formula & case & theory & remark & result \\
\hline
Si DB (O_3 back-bonds) with added Cl, SiO$_2$/Si(001) interface model 2 & at a depth of 2.6 Å in amorphous SiO$_2$ from interface 1 & DFT (r2SCAN) & one site in one model; the site was built around H, so may be tight; a lower structure may be missing; not checked against measurements & energy of passivation with Cl$_2$ molecules as the source or sink of atoms (E$_F$ midway between the Si VBM and CBM, negative if exothermic) -3.32 eV; ΔE$_{rxn}$ for passivation (HCl in, 1/2 H$_2$ out, E$_F$ at Si midgap, neg. = exothermic) -2.35 eV \\
O vacancy with added Cl near the Al$_2$O$_3$/Al$_{0.25}$Ga$_{0.75}$N(0001) interface & depth 0.8 Å in a-Al$_2$O$_3$ from interface 1 with the Ga face (0001) of Al$_{0.25}$Ga$_{0.75}$N & hybrid DFT (HSE06) & one site in one model; a nearby site is lower; a lower state of another sort isn't counted; a lower structure may be missing; not checked against measurements & ΔE(passivation) with Cl$_2$ molecules as the source or sink of atoms, for ε$_F$ at midgap in Al$_{0.25}$Ga$_{0.75}$N (negative values exothermic) -0.96 eV; reaction energy for defect + HCl → passivated defect + 1/2 H$_2$ (negative if exothermic), Fermi level at midgap of Al$_{0.25}$Ga$_{0.75}$N 0.02 eV \\